## Nb5Ti in C2/m, #12
PET-OMat-S (machine-learned potential) results
ΔH_f: 0.01 eV atom⁻¹

## Pt2PdSrO6 in Cmmm, #65
r2SCAN results
ΔH_f: -1.19 eV atom⁻¹

## PtRuMoTa in Ama2, #40
SG4 results
ΔH_f: -0.18 eV atom⁻¹

## MgLi2GeS2Se2 in C2, #5
PET-OMAD-S (machine-learned potential) results
ΔH_f: -0.97 eV atom⁻¹